Computed values

Task: estimate the r²SCAN result for Cu2CdIn2Se5 (C2221, No. 20) (partner: Ag(001)).
Answer: work of adhesion W_ad on Ag(001) (r2SCAN) 0.67 J/m^2, wetting ratio W_ad/2γ with Ag(001) (r²SCAN) 0.34 and specific interfacial energy in contact with silver (001) using the r2SCAN functional 0.86 J/m^2

Task: estimate the r²SCAN result for ScSe3 (Cmcm).
Answer: work of adhesion W_ad on Ag(001) (r2SCAN) 0.51 J/m^2, specific interfacial energy in contact with silver (001) using the r2SCAN functional 0.54 J/m^2 and wetting ratio W_ad/2γ with Ag(001) (r²SCAN) 0.25

Task: estimate the r²SCAN result for baddeleyite-type scandium oxide fluoride.
Answer: work of adhesion W_ad on Ag(001) (r2SCAN) 0.29 J/m^2, specific interfacial energy in contact with silver (001) using the r2SCAN functional 1.62 J/m^2 and wetting ratio W_ad/2γ with Ag(001) (r²SCAN) 0.14